Computed values

SnSi2Ge3 (P3m1, trigonal), +0.5% uniaxial strain along [0001]
functional: DFT-LDA
strain energy: 0.257 meV atom⁻¹
axial stress under uniaxial loading (tensile positive): 0.718 GPa

Cs2Al2SO3 (R-3m, rhombohedral), +1.5% biaxial strain in the (0001) plane
functional: MACE-MPA-0 (machine-learned potential)
strain energy: 5.052 meV atom⁻¹
average in-plane stress (tensile positive): 2.538 GPa

BaFeO3 (P63/mmc, hexagonal), +2.25% shear strain between [1-100] and [11-20]
functional: SevenNet-0 (machine-learned potential)
strain energy: 0.756 meV atom⁻¹
tangential stress: 0.746 GPa

zinc blende SiGe (F-43m, cubic), -1.6% biaxial strain in the (110) plane
functional: MS2
strain energy: 7.308 meV atom⁻¹
average in-plane stress (tensile positive): -3.387 GPa

h-boron nitride, +3.38% shear strain between [11-20] and [1-100]
functional: rev-vdW-DF2
strain energy: 10.87 meV atom⁻¹
tangential stress: 11.56 GPa

PbCd3S2Se2 (Cm), +2% biaxial strain in the (100) plane
functional: GGA-PBEsol
strain energy: 2.115 meV atom⁻¹
average in-plane stress (tensile positive): 0.620 GPa

Cd3Zn5S8 (P3m1, trigonal), +2% uniaxial strain along [1-100]
functional: SevenNet-l3i5 (machine-learned potential)
strain energy: 1.629 meV atom⁻¹
axial stress under uniaxial loading (tensile positive): 1.174 GPa

Pt2Ni2SiGe3 (Pm, monoclinic), +3% biaxial strain in the (010) plane
functional: SevenNet-0 (machine-learned potential)
strain energy: 5.205 meV atom⁻¹
average in-plane stress (tensile positive): 1.953 GPa

TaNb2N3 (P-6m2, hexagonal), +0.75% biaxial strain in the (0001) plane
functional: PET-OMat-S (machine-learned potential)
strain energy: 2.776 meV atom⁻¹
average in-plane stress (tensile positive): 5.282 GPa

beta-tin monoselenide, -1% uniaxial strain along [100]
functional: DFT-LDA
strain energy: 0.547 meV atom⁻¹
axial stress under uniaxial loading (tensile positive): -0.691 GPa

ZrTaW4N6 (P3m1, trigonal), +1% biaxial strain in the (0001) plane
functional: GGA-PBEsol
remark: doubtful
strain energy: 3.536 meV atom⁻¹

SnSi3O8 (C2, monoclinic), +3% biaxial strain in the (001) plane, other dimensions held
functional: GGA-PBEsol
strain energy: 1.615 meV atom⁻¹
average in-plane stress (tensile positive): 0.761 GPa

Mn3PtNi8 (P4/mmm), +3.6% biaxial strain in the (001) plane
functional: PET-OMat-S (machine-learned potential)
strain energy: 17.70 meV atom⁻¹
average in-plane stress (tensile positive): 6.182 GPa

trigonal tellurium, +2% uniaxial strain along [11-20], other dimensions held
functional: PBE+D3
strain energy: 1.857 meV atom⁻¹
axial stress under uniaxial loading (tensile positive): 0.838 GPa

hcp Al (P63/mmc), -0.8% biaxial strain in the (0001) plane
functional: SevenNet-l3i5 (machine-learned potential)
strain energy: 0.765 meV atom⁻¹
average in-plane stress (tensile positive): -0.973 GPa

W4Se5Te3 (Cm, monoclinic), +2.4% biaxial strain in the (100) plane
functional: SevenNet-0+D3(BJ) (machine-learned potential)
strain energy: 13.83 meV atom⁻¹
average in-plane stress (tensile positive): 4.108 GPa